Simulation summary

cubic La₃Pd₃Te₄ (I4̄3d, no. 220)
functional: r²SCAN+rVV10
L*: 71
a* (CIELAB colour): 4
b*: 6
chroma C*: 7

Ta5VW6 (Immm)
functional: DFT-r2SCAN
L*: 77
a* (CIELAB colour): 2
b*: 0.00
chroma C*: 2

cubic PdAu₂Bi (F4̄3m, no. 216)
functional: DFT-r2SCAN
L*: 86
a* (CIELAB colour): -8
b*: 11
chroma C*: 14

La2Ni2AsP (P-6m2)
functional: DFT-r2SCAN
L*: 72
a* (CIELAB colour): 0.00
b*: 4
chroma C*: 4

monoclinic Sc₄Rh₂Cu₃ (C2/m, no. 12)
functional: DFT-r2SCAN
L*: 73
a* (CIELAB colour): 7
b*: 4
chroma C*: 8

monoclinic BaPt₂Sn₂ (C2/m, no. 12)
functional: DFT-r2SCAN
L*: 75
a* (CIELAB colour): 5
b*: 12
chroma C*: 13

LaYNb (P4/nmm)
functional: DFT-r2SCAN
L*: 81
a* (CIELAB colour): 1
b*: 1
chroma C*: 2

tetragonal MgZrIrPt (I4̄m2, no. 119)
functional: DFT-r2SCAN
L*: 76
a* (CIELAB colour): 4
b*: 5
chroma C*: 7

rhombohedral dicalcium nitride (R3̄m, no. 166)
functional: r²SCAN+rVV10
L*: 52
a* (CIELAB colour): -2
b*: -1
chroma C*: 2

cubic Ba₂MgRuO₆ (Fm3̄m, no. 225)
functional: DFT-r2SCAN
L*: 61
a* (CIELAB colour): 6
b*: 2
chroma C*: 6

Sc3Ni7Zn2 (R-3m)
functional: DFT-r2SCAN
L*: 82
a* (CIELAB colour): 4
b*: 4
chroma C*: 6

orthorhombic Pd₅PtAg₆ (Immm, no. 71)
functional: DFT-r2SCAN
L*: 80
a* (CIELAB colour): 1
b*: 7
chroma C*: 7

tetragonal Ca₂PdPt₃Sn₄ (P4̄m2, no. 115)
functional: DFT-r2SCAN
L*: 83
a* (CIELAB colour): -1
b*: 14
chroma C*: 14

tetragonal LaYIr₂B₂N₂ (P4mm, no. 99)
functional: DFT-r2SCAN
L*: 65
a* (CIELAB colour): 7
b*: -1
chroma C*: 8

Ti4RuCu (P4/mmm)
functional: DFT-r2SCAN
L*: 81
a* (CIELAB colour): -1
b*: 2
chroma C*: 2

tetragonal IrPd₂Al₃ (P4/mmm, no. 123)
functional: DFT-r2SCAN
L*: 73
a* (CIELAB colour): 4
b*: 16
chroma C*: 17

orthorhombic SrLa₂Mg (Immm, no. 71)
functional: DFT-r2SCAN
L*: 84
a* (CIELAB colour): -2
b*: 6
chroma C*: 6

Cu5Au2Ga (I4/mmm)
functional: DFT-r2SCAN
L*: 86
a* (CIELAB colour): 5
b*: 17
chroma C*: 17

monoclinic LaNiSi (P2₁/c, no. 14)
functional: DFT-r2SCAN
L*: 77
a* (CIELAB colour): -3
b*: 4
chroma C*: 5

CuAl2 (I4/mmm)
functional: DFT-r2SCAN
L*: 89
a* (CIELAB colour): 6
b*: 0.00
chroma C*: 6

tetragonal CaLa₄S₅ (I4/m, no. 87)
functional: r²SCAN+rVV10
L*: 52
a* (CIELAB colour): 29
b*: 12
chroma C*: 31

MnPdAuAl (F-43m)
functional: DFT-r2SCAN
L*: 79
a* (CIELAB colour): 15
b*: 24
chroma C*: 28

monoclinic Zr₄CON₂ (P2/m, no. 10)
functional: DFT-r2SCAN
L*: 88
a* (CIELAB colour): -5
b*: 22
chroma C*: 22

LaMg2InGa (I4mm)
functional: DFT-r2SCAN
L*: 80
a* (CIELAB colour): -1
b*: 1
chroma C*: 1